Computed values

HSE06 run on Y-Rh-Au compound Y2Rh2Au (P4/mbm), (100) slab, 10.7 Å film (remark: doubtful: it includes the strain energy of another functional's geometry) finished: surface energy = 1.5 J/m2
r2SCAN run on gold chromium telluride (AuCrTe2) (R-3m), (10-10) slab, 6.8 Å film finished: net magnetic moment = 0.8 μB/atom
r2SCAN+SOC run on titanium indium bismuth nitride (Ti4InBiN2) (P-6m2), (11-20) slab, 8.0 Å film (remark: doubtful: it includes the strain energy of another functional's geometry) finished: surface energy = 1.3 J/m2
r2SCAN run on niobium silicide (Nb3Si2) (P4/mbm), Ga_Nb (4-fold site), 1 in 18 finished: lattice constant a = 6.715 Å, lattice constant c = 3.495 Å, mean distance from the doped site to its 4 nearest neighbours = 2.649 Å, change in volume per atom = -0.770 %
r2SCAN run on calcium indium antimonide (Ca4InSb) (P4/mmm), (101) slab, 12.9 Å film finished: surface energy = 0.5 J/m2
Stillinger-Weber (force field) run on CdHg3S2Se2 (Amm2) finished: elastic Debye temperature = 204.5 K
PET-OMat-S (machine-learned potential) run on V3CoNi2 (P4/mmm) finished: bulk modulus = 200 GPa
HSEsol run on V-W-Cr compound V2WCr3 (Cmmm) finished: calculated band gap = 0.0 eV
PBEsol+SOC run on PdNi4 (C2/m), (100) surface, 7.2 Å film finished: net magnetic moment = 0.6 μB/atom
HSE06 run on MgCuP (F-43m), (110) surface, 8.2 Å film finished: electron affinity = 2.9 eV
r2SCAN+SOC run on orthorhombic SrCuO2, Na_Sr, 1 in 8 (remark: doubtful: it includes the strain energy of another functional's geometry) finished: substitution energy = 3.0 eV
PET-OMat-S+D3(BJ) (machine-learned potential) run on In2Ga3PAs4 (Imm2) (remark: without LO-TO splitting) finished: highest zone-center phonon frequency = 321 cm-1
PBEsol run on Sc-Mn-Al compound Sc2Mn3Al (R-3m), neutral v_Mn, 24-atom cell, from the pure elements finished: formation energy = 2.3 eV
PBEsol run on titanium copper antimonide (TiCu2Sb) (P4/mmm), neutral Ti_Sb, 32-atom cell finished: density of states within about 0.4 eV of the Fermi level = 0.650 states/eV per atom
PBEsol run on ZrNbGa (I4/mmm), Cd substituting for Ga, 1 in 10 finished: substitution energy = 1.9 eV
TASK run on iron lead oxide (FePbO3) (R-3), isolated sheet, 2 layers finished: largest spin moment on one atom = 4.139 μB
MS1 run on barium titanate (Amm2), As_Ti, 1 in 6 (remark: doubtful: it includes the strain energy of another functional's geometry) finished: substitution energy = 7.1 eV
HSE06@PBE run on Cd2SSe(11-20) surface (P3m1), 4.2 Å film finished: calculated band gap = 3.1 eV
SG4 run on zirconium cobalt silicide (ZrCoSi) (Pnma), Ga_Si, 1 in 8 finished: density of states within about 0.4 eV of the Fermi level = 0.716 states/eV per atom
r2SCAN run on orthorhombic perovskite scandium aluminate, Te_Al, 1 in 8 finished: net spin moment of the cell = 1 μB, largest spin moment on one atom = 0.166 μB
r2SCAN run on Sr-Ca-Y-Pd compound SrCa2YPd (P2/m), Ni_Pd, 1 in 6 finished: lattice constant a = 5.445 Å, lattice constant b = 5.771 Å, lattice constant c = 5.783 Å, mean distance from the doped site to its 6 nearest neighbours = 2.770 Å, change in volume per atom = -0.976 %
AM05 run on Mn-Rh-Co compound Mn4RhCo3 (I4/mmm), (100) slab, 6.1 Å film finished: density of states within about 0.2 eV of the Fermi level = 1.556 states/eV per atom, spin polarisation near the Fermi level = 11.18 %, largest spin moment on one atom = 3.422 μB
SG4 run on B2 MoW finished: density of states within about 0.4 eV of the Fermi level = 0.534 states/eV per atom, shear modulus (Hill average) = 144.9 GPa, Young's modulus (Hill average) = 375.1 GPa, energy of mixing from Mo and W in the Im-3m structure = -10.67 meV/atom, Poisson's ratio (Hill average) = 0.294, longitudinal speed of sound in a polycrystal = 5.772 km/s
r2SCAN run on scandium zirconium tantalum oxide (ScZrTaO6) (P42nm), neutral Sc_Zr, 36-atom cell, from the pure elements finished: formation energy = 2.5 eV